DFT results

| compound | space group | system | method | remark | result |
|---|---|---|---|---|---|
| MgNiF<sub>5</sub> | C2/c | neutral point defect Mg<sub>Ni</sub>, 28 atoms per supercell, pure elements as reference | HSE06 | not the ground state; doubtful: it includes the strain energy of another functional's geometry | formation energy E<sub>f</sub> -2.00 eV |
| B<sub>2</sub>NP | Pmn2<sub>1</sub> | - | PBEsol | - | formation energy from the elements -0.40 eV atom⁻¹ |
| K<sub>2</sub>VCl<sub>3</sub>F | Immm | (0 1 0)-oriented surface, thickness t = 7.3 Å | PBEsol | not the ground state | E<sub>vac</sub> − E<sub>F</sub> 2.77 eV |
| Zr10IrSb5 | C2 | - | r2SCAN | - | a 12.48 Å; unit-cell parameter b 11.15 Å; unit cell dimension c 5.603 Å |
| Na4GaI5 | C2/m | (100) surface, 13.1 Å film | SCAN | - | theoretical direct gap E<sub>g</sub>,dir 3.454 eV |
| Si<sub>11</sub>C | Pmm2 | point defect Bi<sub>Si</sub> (site 5 of 7), 1 out of 44 | r2SCAN+SOC | doubtful: it includes the strain energy of another functional's geometry | substitutional energy 1.77 eV |
| Na<sub>3</sub>TeF | Pm-3m | point defect S<sub>Te</sub>, 1 out of 8 | MS-PBEl | - | strong-absorption edge at α = 10 × 10⁴ cm⁻¹ 4.072 eV; 589 nm reflectivity 12.03 %; n at 589 nm 2.062; imaginary part of the refractive index at 589 nm 0.000 |
| Sc<sub>2</sub>InN | Cmcm | (0 0 1)-oriented surface, thickness t = 11.2 Å | BLYP | - | DOS near E<sub>F</sub> (about ±0.2 eV) 0.634 states/eV per atom |